Calculations on AlSiS [R-3m] (orbitals: Al S Si) with r2SCAN+D4 yield a theoretical minimum vertical gap of the isolated monolayer minus its band gap of 0.70 eV, an isolated-layer ionization energy IE (work function if metallic) of 4.78 eV, a vacuum potential step across an isolated monolayer of 0.00 eV, a theoretical band gap shift of the free-standing single layer relative to the bulk of 0.14 eV and a net sheet magnetisation of a free-standing layer of 0 μB per nm².

Calculations on 3R-WS2 with r2SCAN+D4 yield a theoretical minimum vertical gap of the isolated monolayer minus its band gap of 0.00 eV, an isolated-layer ionization energy IE (work function if metallic) of 5.93 eV, a vacuum potential step across an isolated monolayer of 0.00 eV, a theoretical band gap shift of the free-standing single layer relative to the bulk of 0.75 eV and a net sheet magnetisation of a free-standing layer of 0 μB per nm².